Computed values

Calculations on an unsupported 0.8-nm-thick nanosheet with (100) faces, made of cubic Al in Fm$\bar{3}$m (4 atomic layers, 300 K, current along [011]) with PBEsol on rescaled r2SCAN geometries (remark: not checked against measurements) yield a width-normalized ballistic conductance of 15.7 G₀/nm, a ballistic conductance per unit area of 1.51 ×10¹⁵ S/m², a Sharvin conductance per unit area relative to the bulk value of 1.04 and a conductivity relative to bulk at the same constant relaxation time of 0.970.
With PBEsol on rescaled r2SCAN geometries, we obtain for an unsupported 0.64-nm-thick nanosheet with (0001) faces, made of hexagonal Ru in P6$_3$/mmc (3 atomic layers, with 7.9 F atoms/nm² adsorbed in an ordered layer on the top face, 300 K, current along [1-100]) (remark: not checked against measurements) a width-normalized ballistic conductance of 12.0 G₀/nm, a ballistic conductance per unit area of 1.46 ×10¹⁵ S/m², a Sharvin conductance per unit area relative to the bulk value of 1.03, a conductivity relative to bulk at the same constant relaxation time of 0.905 and a ballistic conductance normalized to the clean-film value in the same crystallographic direction of 0.899.